DFT results

Crystal & Space group & System & Method & Remark & Result \\
\hline
amorphous In-Zn-O with In:Zn = 1:5 & - & Zn atom (bonded to 4 O; 3.43 Å from the defect) at an O vacancy holding one H (charge -1; as H on metal; the missing O was bonded to 2 In and 2 Zn; nearest metals Zn at 1.8 Å, In at 2.3 Å, In at 2.4 Å, Zn at 2.7 Å and Zn at 3.6 Å) & DFT (r2SCAN) & not checked against measurements; a learned potential made the glass; it may ionize in a larger cell; metals trap two of the electrons, and in HSE06 such forms are almost never as stable as charge +1; without the cell's charged background, about 0.2 eV higher per unit of positive charge; with the core hole its sign may differ & initial-state ΔBE(Zn 1s) vs. the Zn mean in the defect-free film -0.18 eV; initial-state ΔBE(Zn 1s) vs. the same atom without the defect 0.01 eV \\
ferroelectric orthorhombic hafnium(IV) oxide & - & N incorporated on the O sublattice paired with F incorporated on the O sublattice (N_{O}–F_{O}), charge -1, spin 1/2, on the O site with 3 Hf at a mean 2.10 Å and the O site with 4 Hf at a mean 2.18 Å, about C1 symmetry, nucleus: N with 4 Hf at 2.09 to 2.20 Å, part of the defect, 4.64 Å from the atom with the most spin & r2SCAN on HSE06 geometries & this charge is never the stable one; the electron may be partly the host's own & C_Q(¹⁴N) 0.69 MHz; Voronoi spin population of the atom 0.000 electrons \\
Zr at the fcc Al Σ5 (310)[001] symmetric tilt GB & - & one segregated atom for every 1.01 nm² of boundary & DFT (r2SCAN) & not checked against measurements; may depend on the cell's size & E_seg^FS (substitutional site in bulk Al → most stable site on either fracture surface, negative = bound) 0.16 eV \\
zinc-blende ZnS & F-43m & C on Zn's site & DD-RSH-CAM & a charge may not be stable; a further charge may be stable & lowest stable charge state q -2 e \\
reaction Ru(CH3C(O)CHC(CH2)O)(acac)(CO)2* → Ru(acac)(CO)2* + CH3C(O)CHC(CH2)O* on Ru(0001) & - & acac: acetylacetonate & harmonic transition-state theory on RPBE//rev-vdW-DF2 & the barrier may be far too high, as the top wasn't joined to the reactant; no saddle, as the path falls straight to the products & log10 of the rate constant of the forward reaction in s⁻¹ at 200 °C 6.7; log10 of the rate constant of the forward reaction in s⁻¹ at 300 °C 7.8; log10 of the rate constant of the forward reaction in s⁻¹ at 400 °C 8.5 \\
CuCl(110) & - & reaction Cu(THF)* + Cl* → Cu vacancy + CuCl(THF)(g) at a top Cu atom (originally bonded to 3 Cl), 1.60 nm² cell & HSE06-D3(BJ)//r2SCAN+rVV10 & not checked against measurements; the whole slab distorted, so it may not be the real surface & energy cost of releasing the etch product from the surface into the gas phase 2.45 eV \\
one F atom replacing one O atom in amorphous In-Ga-Zn oxide (In:Ga:Zn atomic ratio 5:1:3) & - & E_F at the CBM, chemical potentials referenced to ½F2 and ½O2 & DFT (r2SCAN) & a learned potential made the glass; not checked against measurements; some sites trap no further electrons & formation energy standard deviation among defect sites, charge +1 0.39 eV \\
clean (-111) face of ZrO2 in the monoclinic phase & - & C atom (bonded to 3 H and N; C-N 1.43 Å; one of 7 alike) of intact adsorbed Sn(NMe2)4, coverage = 0.75/nm2 & r2SCAN+rVV10 & - & shortest C–H bond 1.09 Å; maximum C–H bond length 1.11 Å; vertical distance above the highest heavy atom of the adsorbate-free surface 2.0 Å \\